Calculated properties

compound & case & theory & remark & E_ads of the unreacted molecule (negative = bound) [eV] & reaction energy with both reactants and products at infinite separation [eV] & E(adsorbed products) − E(separated reactants), before desorption [eV] \\
\hline
Si(001)-(2×1):Cl & reaction GeH4(g) + Cl* → GeH3* + HCl(g) (exchange with a surface group; the two bonds swap partners) at a surface Si atom, surface cell area 2.36 nm² & HSE06-D3(BJ)//r2SCAN+rVV10 & not checked against measurements & -0.18 & 0.33 & 0.46 \\